Calculated properties

Ti3NiPd2O (Fd-3m)
functional: DFT (r2SCAN)
volume: 13.1 A^3/atom

IrAlMgS4 (Imma), temperature: 300
functional: DFT (r2SCAN)
c-axis lattice thermal conductivity at 300 K from the Boltzmann transport equation with r2SCAN: 16.20 W m⁻¹ K⁻¹

Ni6FeMn3 (Pm)
functional: DFT (r2SCAN)
volume: 11.7 A^3/atom

Ba4Ca2NdAgHf8O24 (Pm)
functional: DFT (r2SCAN)
shear modulus of elasticity: 89 GPa
modulus of elasticity in tension: 226 GPa

Bi3LaPbSi3O13 (P63)
functional: DFT (r2SCAN)
net spin moment: 0.00 μB per atom

In3Se (R-3m)
functional: r²SCAN+rVV10
hyperbolic bandwidth: 0.00 eV
CIE 1976 a,b chroma: 2
L* colour parameter: 85
a* value: -1
CIE 1976 colour parameter b*: -1
smallest principal plasma frequency ħω_p: 5.77 eV

GeSe (P63mc), (10-11) surface
functional: DFT (r2SCAN)
γ_surf: 0.28 J m⁻²

defect chalcopyrite CdGa2Te4 (I-4)
functional: r²SCAN+rVV10
formation energy per atom: -0.44 eV atom⁻¹

Ca2MgTe3 (R-3m), (01-18) surface
functional: r²SCAN+rVV10
γ_surf: 0.54 J m⁻²

AlBO3 (P6322)
functional: hybrid DFT (HSE06)
theoretical smallest direct gap: 5.97 eV
density: 3.54 g/cc
E_hull (compound itself excluded from the hull): 124 meV atom⁻¹

BeCaO2 (I-42d)
functional: an optimally tuned hybrid
theoretical bandgap: 7.98 eV

Mn23SbO48 (Cmmm)
functional: r²SCAN+U
remark: the magnetic order is undecided
largest atomic magnetic moment: 2.63 μ_B
volume magnetization μ_0M: 0.05 T
magnitude of the spin polarization at the Fermi level: 3 %
energy of the lowest non-ferromagnetic order relative to the ferromagnetic state: -14 meV per magnetic atom

BiZnMgCsSe (C2221)
functional: DFT (r2SCAN)
formation energy per atom: -0.80 eV atom⁻¹

Pb6S5 (C2/m)
functional: r²SCAN+rVV10
shear modulus of elasticity: 19 GPa
modulus of elasticity in tension: 51 GPa

Au3FeCo2O6 (C2/m)
functional: r²SCAN+U
volume: 11.5 A^3/atom

AlAsSe3 (Cmc21)
functional: optB88-vdW
density: 4.45 g/cc
E_hull (compound itself excluded from the hull): 29 meV atom⁻¹

rock salt SnTe (Fm-3m)
functional: hybrid DFT (HSE06)
valence-band N_v*K* at the HSE06 level: 4.0
smallest eigenvalue of the HSE06 hole effective mass tensor: 0.04 m_e
m_h* in the heaviest direction (HSE06): 0.04 m_e
smallest HSE06 direct gap between the top two valence bands near the band edge: 1.84 eV
assured hole complexity factor calculated with the HSE06 hybrid functional: 4.0
assured hole density-of-states effective mass (HSE06): 0.11 m_e

CsFe2GeAs (I4mm)
functional: DFT (r2SCAN)
shear modulus of elasticity: 14 GPa
modulus of elasticity in tension: 36 GPa

MgBi4O9 (P2/c)
functional: hybrid DFT (HSE06)
net spin moment: 0.00 μB per atom

Pr2BaTe2F4 (I4/mmm)
functional: hybrid DFT (HSE06)
remark: 4f levels left out
theoretical bandgap: 1.42 eV

GaCaSiAs3 (Cc)
functional: r²SCAN+rVV10
net spin moment: 0.00 μB per atom

Sc3CoRu3In (R-3m)
functional: DFT (r2SCAN)
bulk modulus B: 143 GPa

Al2Os2RuGe3 (P-4n2)
functional: DFT (r2SCAN)
volume: 14.8 A^3/atom

SnSb4 (R-3m)
functional: r²SCAN+rVV10
spin polarization of the current (negative for minority spin): 0.00 %
v_F (rms): 14.66 10⁵ m/s
minimum directional plasma frequency: 9.62 eV
resistivity–MFP product: 8.0 10⁻¹⁶ Ω m²
ρλ along the best axis: 7.9 10⁻¹⁶ Ω m²
ρ × λ (worst-case axis): 8.1 10⁻¹⁶ Ω m²